DFT results

With ωB97X-D3(BJ), we obtain for gaseous Fe(CO)3(NH3) (name: amminetricarbonyliron) a Fe–C distance (center to ligand) of 1.835 Å, a Fe–N distance of 2.101 Å, a θ_C-Fe-C of 98 deg and a C–Fe–N angle of 120 deg. With ωB97X-D3(BJ), we obtain for gaseous Fe(CO)2(NO)⁺ (triplet, cation of: dicarbonyl(nitrosyl)iron) a Fe–C distance (center to ligand) of 2.036 Å, a Fe–N distance of 1.748 Å, a θ_C-Fe-C of 148 deg and a C–Fe–N angle of 106 deg. With ωB97X-D3(BJ), we obtain for gaseous Fe(CO)(NO)2⁻ (doublet, anion of: carbonyldinitrosyliron) a Fe–C distance of 1.854 Å, a Fe–N distance (center to ligand) of 1.742 Å, a minimum C-Fe-N angle of 114 deg, a maximum C-Fe-N angle of 115 deg and a θ_N-Fe-N of 131 deg. With ωB97X-D3(BJ), we obtain for gaseous Fe(CO)3⁻ (doublet, anion of: tricarbonyliron) (remark: a ground state's spin is unsure) a Fe–C distance (center to ligand) of 1.780 Å and a θ_C-Fe-C of 120 deg. With ωB97X-D3(BJ), we obtain for gaseous Fe(CO)2 (name: dicarbonyliron) a Fe–C distance (center to ligand) of 1.826 Å and a θ_C-Fe-C of 180 deg.